Calculated properties

[Boltzmann equation in PET-MAD, on a structure that the potential relaxed and DFT didn't] ordered Cd0.8Zn0.2Te [I-4], temperature: 300: wave-like tunneling fraction of κ_L at 300 K from the Boltzmann transport equation with a machine learning potential = 2.59 %, four-phonon scattering fraction for heat-carrying phonons at 300 K (BTE, MLIP) = 22.3 %, Λ_50 at 300 K (phonon BTE, MLIP) = 167.3 nm, a-axis lattice thermal conductivity at 300 K (BTE, machine-learned potential) = 4.61 W/mK, phononic thermal conductivity κ_ph parallel to the crystallographic b axis at 300 K from the BTE with a machine learning potential (MLP) = 4.61 W/mK, c-axis phonon thermal conductivity κ_ph at T = 300 K (Boltzmann transport equation, MLFF) = 4.45 W/mK